At the r²SCAN+rVV10 level, the etch step (*Ge)(*GeH)2GeH + HF(g) → (*Ge)(*GeH)GeHF + *GeH2 (HF breaking the Ge-Ge chain bond) on Ge(110) surface with each topmost Ge atom bonded to one H atom (periodic slab with a lateral area of 1.36 nm²) shows a newly formed Ge–F bond distance in the product state of 1.78 Å and a newly formed Ge–H bond distance in the product state of 1.53 Å.

At the r²SCAN+rVV10 level, the etch step (*Ge)2(*SiH)GeH + HF(g) → (*Ge)2(*SiH)GeF + H2(g) (HF replacing H) on Si0.5Ge0.5(100)-(2×1), with one H on each dimer atom (lateral cell area of 1.22 nm²) (remark: one random arrangement of the alloy) shows a d(Ge–F) of the new bond in the product of 1.76 Å.

At the r²SCAN+rVV10 level, the etch step (*O)3Ge(OH) + HF(g) → (*O)3GeF + H2O(g) (HF replacing OH; Ge in place of the reacting Si atom) on α-cristobalite SiO2(101) with 4.9 single silanols per nm² (1.63 nm² cell) shows a newly formed Ge–F bond distance in the product state of 1.71 Å.

According to r²SCAN+rVV10, the etch step (*Si)2(*SiF)GeF + F2(g) → (*Si)2GeF2 + *SiF2 (F2 breaking the Ge-Si dimer bond; Ge in place of the reacting Si atom) on mono-F-terminated Si(100)-(2×1) (one F bonded to each dimer atom) (lateral cell area of 1.18 nm²) has a d(Ge–F) of the new bond in the product of 1.72 Å and a d(Si–F) of the new bond in the product of 1.59 Å.